{"formula": "tetragonal IrTi", "sg": "P4/mmm, tetragonal", "case": "uniaxial strain ∥ [001]: -2.4%, transverse dimensions constant", "xc": "HSE12s+SOC", "remark": "doubtful", "strain energy per atom [meV atom⁻¹]": 11.08}
{"formula": "Lu3CuO6", "sg": "P-1", "case": "+3% uniaxial strain along [010], other dimensions held", "xc": "DFT-PBEsol", "strain energy per atom [meV atom⁻¹]": 11.03, "uniaxial stress (+ tensile, − compressive) [GPa]": 9.982}
{"formula": "rhombohedral Au3Pt2", "sg": "R-3m, rhombohedral", "xc": "WC", "computed band gap E_g [eV]": 0.0}
{"formula": "rhombohedral PrKS2", "sg": "R-3m, rhombohedral", "case": "ε_biax = -0.8% in the (0001) plane", "xc": "DFT-PBEsol", "remark": "doubtful: the cells may be in different spin or electronic states, so their differences needn't come from the stated change", "D(E) averaged from about 0.2 eV below to about 0.2 eV above E_F [states/eV per atom]": 2.021, "average v_F [10⁵ m/s]": 0.446, "strain energy per atom [meV atom⁻¹]": 0.906, "mean biaxial stress (tension positive) [GPa]": -0.598}
{"formula": "tetragonal SnAl2BaO6", "sg": "P4/mmm, tetragonal", "case": "same cell size and shape as BaTi2SnO6", "xc": "r2SCAN+rVV10", "D(E) averaged from about 0.2 eV below to about 0.2 eV above E_F [states/eV per atom]": 0.347}
{"formula": "C2H6N10S2", "sg": "P-1", "case": "at 6 GPa", "xc": "rVV10", "remark": "without LO-TO splitting", "ω_max(Γ) [cm⁻¹]": 3063}
{"formula": "MnPt4CoNi3", "sg": "Imm2", "case": "+3% biaxial strain in the (001) plane, other dimensions held", "xc": "DFT-PBEsol", "D(E) averaged from about 0.2 eV below to about 0.2 eV above E_F [states/eV per atom]": 1.136, "spin polarization P close to the Fermi level [%]": -39.88, "maximum local spin moment [μB]": 3.420, "strain energy per atom [meV atom⁻¹]": 35.69, "mean biaxial stress (tension positive) [GPa]": 13.63}
{"formula": "orthorhombic Ti2BAs", "sg": "Cmcm, orthorhombic", "case": "same cell size and shape as Zr2BAs", "xc": "DFT-HSE06", "computed band gap E_g [eV]": 0.0}